formula	symmetry	system	method	result	measured
(110)-oriented IrOs2O6 surface	P42/mnm, #136	-	r2SCAN	electron work function 5.32 eV	-
Sc3Te3Se	I4132, #214	-	r2SCAN+rVV10	formation energy -1.55 eV per atom	-
Mg3Ni(O2)4	R-3, #148	-	r2SCAN+U	formation energy -1.68 eV per atom	-
La2Bi4O9	C2, #5	-	r2SCAN+rVV10	formation energy -2.14 eV per atom	-
Y5Ni2Sb	I4/mcm	-	r2SCAN	ρ 5.79 g/cc; decomposition energy ΔEd (compound minus competing phases) 8 meV atom⁻¹; cohesive energy per atom 4.61 eV per atom; N(EF) 0.81 per eV per atom	-
wolframite-type NiMoO4	P2/c	(120) surface	r2SCAN	surface energy per unit area 0.89 J/m2	-
CaSiF6	P-31c, #163	-	HSE06	calculated direct band gap 10.18 eV	-
CuGaSe2	P2/m, #10	-	rev-vdW-DF2	formation energy -0.36 eV per atom	CuGaSe2 (I-42d): formation enthalpy -316.6 kJ/mol
ScAlSe3	Pnma	-	a fit to the RPA's screening (on r2SCAN's bands)	screening parameter μ 1.18 Å⁻¹	-
H3P7O9	P1, #1	-	the Bethe-Salpeter equation (on r2SCAN's bands)	S1 exciton binding energy (BSE) 2.479 eV; energy of the first non-dark singlet exciton relative to the lowest singlet 516 meV; exciton singlet–triplet splitting 587.3 meV	-
Sr6Mg2Sb2Te5	R-3m, #166	-	r2SCAN+rVV10	ρ 4.65 g/cc; decomposition energy ΔEd (compound minus competing phases) 0 meV atom⁻¹; cohesive energy per atom 3.90 eV per atom	-
CsIr4Al2Ge2	P4/mmm, #123	-	r2SCAN	B0 65 GPa	-